First-principles data

barium phosphide (Ba3P2) [Ia-3] by r2SCAN+rVV10 -> nearest neighbours (Ba–P) 3.22 Å
Sc3Ni4Ge2Si2 [Immm] by DFT (r2SCAN) -> nearest neighbours (Ni–Si) 2.30 Å, nearest neighbours (Ni–Ge) 2.41 Å, nearest neighbours (Sc–Ge) 2.76 Å
cesium mercury zinc fluoride (CsHgZnF6) [Imma] by DFT (r2SCAN) -> nearest neighbours (Zn–F) 1.93 Å, nearest neighbours (Hg–F) 2.18 Å, nearest neighbours (Cs–F) 3.24 Å
intermetallic RhCuGa2 [Cmme] by DFT (r2SCAN) -> nearest neighbours (Rh–Ga) 2.53 Å, nearest neighbours (Cu–Cu) 2.55 Å, nearest neighbours (Ga–Ga) 2.55 Å
Sc6Ir5Ga [Immm] by DFT (r2SCAN) -> nearest neighbours (Sc–Ir) 2.78 Å, nearest neighbours (Sc–Ga) 2.81 Å
intermetallic Hf4Rh5In [P4/mmm] by DFT (r2SCAN) -> nearest neighbours (Hf–Rh) 2.76 Å, nearest neighbours (Rh–In) 2.84 Å
tetragonal CePdAl3 by DFT (r2SCAN) -> nearest neighbours (Pd–Al) 2.45 Å, nearest neighbours (Ce–Al) 3.19 Å
AgPdF6 [Cc] by DFT (r2SCAN) -> nearest neighbours (Pd–F) 1.89 Å, nearest neighbours (Ag–F) 2.08 Å
intermetallic Ti4RuCu [P4/mmm] by DFT (r2SCAN) -> nearest neighbours (Ti–Ru) 2.63 Å, nearest neighbours (Ti–Cu) 2.70 Å
C11H12ClNO4 [P-1] by r2SCAN+rVV10 -> nearest neighbours (H–Cl) 1.99 Å
RbNaMgBr4 [P21/m] by r2SCAN+rVV10 -> nearest neighbours (Mg–Br) 2.45 Å, nearest neighbours (Na–Br) 2.92 Å, nearest neighbours (Rb–Br) 3.30 Å
intermetallic V3Mn8In [P3m1] by DFT (r2SCAN) -> nearest neighbours (Mn–Mn) 2.42 Å, nearest neighbours (V–Mn) 2.80 Å, nearest neighbours (V–V) 2.88 Å, nearest neighbours (Mn–In) 2.94 Å
intermetallic Hf5VFe4 [P4/mmm] by DFT (r2SCAN) -> nearest neighbours (Hf–Fe) 2.71 Å, nearest neighbours (Hf–V) 2.86 Å
CsNa3I4 [Cmmm] by r2SCAN+rVV10 -> nearest neighbours (Na–I) 3.15 Å, nearest neighbours (Cs–I) 3.62 Å
Ce2AsI2 [P-3m1] by r2SCAN+rVV10 -> nearest neighbours (Ce–As) 2.99 Å, nearest neighbours (Ce–I) 3.25 Å
intermetallic MnCu5 [C2/m] by DFT (r2SCAN) -> nearest neighbours (Cu–Cu) 2.54 Å, nearest neighbours (Mn–Cu) 2.56 Å
PtI2Cl2 [Cmmm] by r2SCAN+rVV10 -> nearest neighbours (Pt–Cl) 2.34 Å, nearest neighbours (Pt–I) 2.67 Å
Cs2CuHgCl6 [I4/mmm] by r2SCAN+rVV10 -> nearest neighbours (Cu–Cl) 2.29 Å, nearest neighbours (Hg–Cl) 2.37 Å, nearest neighbours (Cs–Cl) 3.66 Å
cesium cadmium neptunium sulfide (Cs2CdNp3S8) [Cm] by r2SCAN+rVV10 -> nearest neighbours (Cd–S) 2.61 Å, nearest neighbours (Np–S) 2.67 Å, nearest neighbours (Cs–S) 3.31 Å
intermetallic La2RuCu3 [Cm] by DFT (r2SCAN) -> nearest neighbours (Cu–Cu) 2.46 Å, nearest neighbours (Ru–Cu) 2.52 Å, nearest neighbours (La–Ru) 2.85 Å, nearest neighbours (La–Cu) 2.98 Å
TmMo2O7F [P2/c] by DFT (r2SCAN) -> nearest neighbours (Mo–O) 1.71 Å, nearest neighbours (Tm–F) 2.11 Å
Li5WO5 [C2/m] by r2SCAN+U -> nearest neighbours (Li–O) 1.90 Å, nearest neighbours (W–O) 1.91 Å
intermetallic RhZnIn [Cmcm] by DFT (r2SCAN) -> nearest neighbours (Rh–Zn) 2.55 Å, nearest neighbours (Rh–In) 2.79 Å
lanthanum tungsten carbide (La2WC2) [P42/mnm] by DFT (r2SCAN) -> nearest neighbours (W–C) 2.07 Å, nearest neighbours (La–C) 2.55 Å
intermetallic CoGa2 [Fddd] by DFT (r2SCAN) -> nearest neighbours (Co–Ga) 2.41 Å
YNi2Zn4 [P42/mnm] by DFT (r2SCAN) -> nearest neighbours (Ni–Zn) 2.45 Å, nearest neighbours (Y–Ni) 2.82 Å
intermetallic PdAgGa3 [C2/m] by DFT (r2SCAN) -> nearest neighbours (Pd–Ga) 2.60 Å, nearest neighbours (Ag–Ga) 2.71 Å
sodium tin molybdenum fluoride (NaSnMoF6) [P-31c] by r2SCAN+U -> nearest neighbours (Mo–F) 2.07 Å, nearest neighbours (Na–F) 2.27 Å, nearest neighbours (Sn–F) 2.41 Å
strontium lanthanum telluride (SrLa2Te4) [I-42d] by r2SCAN+rVV10 -> nearest neighbours (La–Te) 3.25 Å, nearest neighbours (Sr–Te) 3.30 Å
Ba2ZnF6 [Cmce] by DFT (r2SCAN) -> nearest neighbours (Zn–F) 1.93 Å, nearest neighbours (Ba–F) 2.60 Å
Sr2Au2Sb [Immm] by r2SCAN+rVV10 -> nearest neighbours (Au–Au) 2.76 Å, nearest neighbours (Au–Sb) 3.02 Å, nearest neighbours (Sr–Au) 3.21 Å
potassium sodium copper bromide (KNaCuBr3) [P21/m] by r2SCAN+rVV10 -> nearest neighbours (Cu–Br) 2.45 Å, nearest neighbours (Na–Br) 2.87 Å, nearest neighbours (K–Br) 3.18 Å